uncovered (110) face of molybdenum, band of the C-H stretch of CH3 bonded to Al and Mo (the higher in wavenumber of 2 such; one mode per cell) at the reacting site after the step AlMe3 → AlMe2* + Me*, A_cell = 1.1 nm² | r²SCAN+rVV10 (remark: such values missed their lab check in r2SCAN+rVV10; the product may have lower forms) | harmonic frequency: 3014 cm-1 | anharmonic wavenumber estimated from a Morse potential: 2883 cm-1 | harmonic wavenumber after deuteration (H → D): 2192 cm-1
CuAu-I ordered In0.5Ga0.5As, Si–vacancy defect pair (Si_In–V_In), In and Ga in alternate (001) planes (the real alloy is mostly random), charge -1, Cs symmetry, local vibrational mode: the highest of 3 | HSE06 at r²SCAN's lattice | harmonic frequency calculated in the 64-atom host supercell with one k-point: 370 cm-1
amorphous InGaZnO4 surface model (OH coverage = 6.9 nm⁻²), band of the Si-O stretch of O bonded to Ga and Si (mixed with the Ga-O stretch of O bonded to Ga and Si; one mode per cell) at the reacting site after the step O-H* + SiMe3(NMe2) → O-SiMe3* + HNMe2, A_cell = 1.2 nm² | rev-vdW-DF2 (remark: such values missed their lab check in r2SCAN+rVV10; one small patch, and a learned potential made the glass; the product may have lower forms) | harmonic frequency: 950 cm-1
fluorinated monoclinic ZrO2(-111), with 18.0 F per nm², band of the antisymmetric Zr-F stretch of F bonded to three Zr (mixed with the Zr-F stretch of F bonded to two Zr; one mode per cell), A_cell = 1.3 nm² | GGA-PBEsol (remark: such values missed their lab check in r2SCAN+rVV10) | harmonic frequency: 502 cm-1
uncovered (0001) face of ruthenium, band of the antisymmetric Ga-C stretch of CH3 bonded to Ga (one mode per cell) at the reacting site after the step GaMe3 → GaMe2* + Me*, A_cell = 1.0 nm² | rev-vdW-DF2 (remark: such values missed their lab check in r2SCAN+rVV10; the product may have lower forms) | harmonic frequency: 511 cm-1
4H-SiC, vanadium at the Si position paired with H at an interstitial site, 4H polytype, charge -1, nearly C3v symmetry, local vibrational mode: the highest of 3, mainly a stretch of V-H | PBEsol at r²SCAN's lattice | harmonic vibrational frequency: 1724 cm-1
α-cristobalite SiO2(101) surface with 4.9 single silanol groups per nm², band of the Si-O stretch of OH bonded to Hf and Si (one mode per cell) at the reacting site after the step O-Hf(OMe)3* + H2S → O-Hf(OMe)2(SH)* + MeOH (earlier: Hf(OMe)4 monomer binds at O-H and loses OMe as MeOH), A_cell = 1.6 nm² | GGA-PBEsol (remark: such values missed their lab check in r2SCAN+rVV10; the product may have lower forms; less sure, as it couples to atoms that were held) | harmonic frequency: 816 cm-1
hydroxylated (-111)-oriented monoclinic HfO2 surface with 2.3 × 10¹⁴ terminal and 2.3 × 10¹⁴ bridging OH per cm², gain peak (mostly the O-H stretch of hydrogen-bonded OH bonded to two Hf; the lower in wavenumber of 2 such) in the infrared difference spectrum (after less before, reacting groups only, field normal to the surface, 20 cm-1 line width) of the step O-H* + MoF6 → O-MoF5* + HF, A_cell = 1.3 nm² | r²SCAN+rVV10 (remark: such values missed their lab check in r2SCAN+rVV10; other bonds also changed, which the equation doesn't show; the product may have lower forms) | harmonic frequency: 3191 cm-1
ZB ZnS(110) at a coverage of 1 H2S per top-layer Zn (2/3 as H2S*, 1/3 as SH* + H*), band of the umbrella of CH3 bonded to Si (3 modes per cell) at the reacting site after the step S-H* + SiMe3(NMe2) → S-SiMe3* + HNMe2, A_cell = 1.2 nm² | GGA-PBEsol (remark: the product may have lower forms) | intensity-weighted band centre (harmonic): 1209 cm-1
AlN, Y–H defect pair (Y_Al–H_i), charge +1, Cs symmetry, local vibrational mode: the highest of 4, mainly a stretch of N-H | RPBE at r²SCAN's lattice | harmonic vibrational frequency: 3248 cm-1
clean Ge(100)-p(2×2) with buckled dimers, band of the Ge-Cl stretch of Cl bonded to Ge (one mode per cell) at the reacting site after the step MoO2Cl2 → MoO2Cl* + Cl*, A_cell = 1.3 nm² | rev-vdW-DF2 (remark: the product may have lower forms) | harmonic frequency: 352 cm-1
β-Si3N4(0001) with surface densities of 6.0 nm⁻² for NH2 and 6.0 nm⁻² for NH, band of the bend of NH bonded to two B and Si (the higher in wavenumber of 2 such; one mode per cell) at the reacting site after the step N-H* + B2H6 → N-B2H5* + H2, A_cell = 1.5 nm² | rev-vdW-DF2 (remark: such values missed their lab check in r2SCAN+rVV10; the product may have lower forms) | harmonic frequency: 1332 cm-1